First-principles data

Compound, Space group, Case, Theory, Remark, Result
CdSnGeZnO4, Pm, under +4.5% shear between [010] and [001], r²SCAN+D3(BJ), without LO-TO splitting, highest zone-center phonon 620 cm⁻¹
Mg3ZnSe4, Amm2, -, HSE06 hybrid DFT, -, calculated smallest direct gap 3.185 eV
Ni8Sn, I4/mmm, -1.5% biaxial strain in the (001) plane, PBEsol+DMFT, -, calculated band gap 0.00 eV
MgAgF4, P2_1/c, -, DFT (PBEsol), -, density of states within about 0.4 eV of the Fermi level 0.411 states/eV per atom
Ba6In4AsP7, P1, -, r2SCAN meta-GGA, -, mean electronic relative permittivity 8.517; long-wavelength refractive index (mean over directions) 2.918
MnNiIrPt, Pmmm, -, r2SCAN meta-GGA, -, volume 13.4 Å³ per atom
Pd3Cu, Pm-3m, -, HISS, -, density of states within about 0.4 eV of the Fermi level 0.587 states/eV per atom
Sn2As2STe4, P-3m1, -, DFT-LDA, without LO-TO splitting, highest zone-center phonon 208 cm⁻¹
RaS2, C2/c, under biaxial strain of +1.6% in the (001) plane, HSE06 hybrid DFT, -, "calculated smallest direct gap 2.937 eV; energy relative to the unstrained cell 2.391 meV/atom; mean in-plane stress, positive in tension 0.739 GPa"
Ag3HfF7, Cm, -, DFT (PBEsol), without LO-TO splitting, highest zone-center phonon 546 cm⁻¹
Cd2HgSe3, Cm, -, DFT-LDA, -, volume 27.7 Å³ per atom
CaZn5O6, C222, -, BEEF-vdW, -, electron effective mass 0.24 electron masses
CoGe2, Cmce, under biaxial strain of -0.75% in the (001) plane, DFT (PBEsol), -, "density of states within about 0.4 eV of the Fermi level 0.432 states/eV per atom; energy relative to the unstrained cell 1.425 meV/atom; mean in-plane stress, positive in tension -2.202 GPa"
ZrNbN2, P4/mmm, -, r2SCAN meta-GGA, -, volume 11.4 Å³ per atom
AgAlTe2, R-3m, -, PET-OMat-S+D3(BJ) (machine-learned potential), without LO-TO splitting, highest zone-center phonon 322 cm⁻¹
ScBrI2, C2/m, at a pressure of 6 GPa, rVV10, -, volume 29.6 Å³ per atom